Calculated properties

formula	symmetry	case	functional	remark	result
TiNbCo5Al	P4/mmm	neutral antisite niobium on the aluminum sublattice, 32-atom supercell	DFT (r2SCAN)	-	electronic DOS in a window of about ±0.4 eV centered on the Fermi energy 0.587 states/eV per atom; spin polarization near the Fermi level 3.87 %; cell spin magnetic moment 9.5 μ_B; highest spin moment of any atom 1.505 μ_B
TiAgAl2	P4/mmm	neutral titanium vacancy, 32-atom supercell	DFT (r2SCAN)	-	electronic DOS in a window of about ±0.4 eV centered on the Fermi energy 0.450 states/eV per atom
Sc2CoSi2	C2/m	-	rev-vdW-DF2	-	electronic DOS in a window of about ±0.4 eV centered on the Fermi energy 0.706 states/eV per atom
Ti2W5C3N4	P3m1	-	vdW-DF-cx	-	electronic DOS in a window of about ±0.4 eV centered on the Fermi energy 0.371 states/eV per atom
Nb3Te4	P63/m	tin-for-niobium substitution, sublattice concentration 1/12	HSEsol	-	electronic DOS in a window of about ±0.4 eV centered on the Fermi energy 0.300 states/eV per atom
Pt4Cu2Al9	P3m1	neutral aluminum vacancy (site 8 of 9), 45-atom supercell	DFT-PBEsol	-	electronic DOS in a window of about ±0.4 eV centered on the Fermi energy 0.220 states/eV per atom
NbPtGe	P21/m	neutral niobium vacancy (next to 5 Ge and 5 Pt), 36-atom supercell	r²SCAN+SOC	-	electronic DOS in a window of about ±0.4 eV centered on the Fermi energy 0.495 states/eV per atom
ScPtZn	Cmcm	-	vdW-DF2	-	electronic DOS in a window of about ±0.4 eV centered on the Fermi energy 0.516 states/eV per atom
Fe2Co	P-6m2	copper-for-cobalt substitution, sublattice concentration 1/18	DFT-PBEsol	doubtful: it relaxed to a cell whose proportions differ from the given one's by over 8%	electronic DOS in a window of about ±0.4 eV centered on the Fermi energy 1.422 states/eV per atom; spin polarization near the Fermi level 6.62 %; cell spin magnetic moment 13.48 μ_B; highest spin moment of any atom 1.581 μ_B
Zr5Ge3	P63/mcm	-	hybrid DFT (HSE06)	-	electronic DOS in a window of about ±0.4 eV centered on the Fermi energy 0.384 states/eV per atom
Mn3FeB2C2	Pm	-	hybrid DFT (HSE06)	-	electronic DOS in a window of about ±0.4 eV centered on the Fermi energy 0.175 states/eV per atom; spin polarization near the Fermi level -39.71 %; highest spin moment of any atom 3.671 μ_B
Sc2Hf3NbN6	C2/m	-	DFT-PBEsol	-	electronic DOS in a window of about ±0.4 eV centered on the Fermi energy 0.261 states/eV per atom
V3Cr5	P4/mmm	neutral chromium vacancy (next to 8 V), 32-atom supercell	MS-PBEl	-	electronic DOS in a window of about ±0.4 eV centered on the Fermi energy 0.760 states/eV per atom
Mn7As2P2	Amm2	-	DFT-PBEsol	-	electronic DOS in a window of about ±0.4 eV centered on the Fermi energy 0.888 states/eV per atom; spin polarization near the Fermi level 0.75 %; highest spin moment of any atom 3.452 μ_B; energy of mixing ΔE_mix (reference states: Mn7P4 and Mn7As4, both in space group P-6m2) 39.93 meV atom⁻¹
Ti2Mo6CN3	C2	-	OFR2	-	electronic DOS in a window of about ±0.4 eV centered on the Fermi energy 0.474 states/eV per atom
Fe3Ir	P4/mmm	nickel-for-iridium substitution, sublattice concentration 1/8	r²SCAN+rVV10	-	electronic DOS in a window of about ±0.4 eV centered on the Fermi energy 0.475 states/eV per atom; spin polarization near the Fermi level -38.61 %; cell spin magnetic moment 76.27 μ_B; highest spin moment of any atom 3.085 μ_B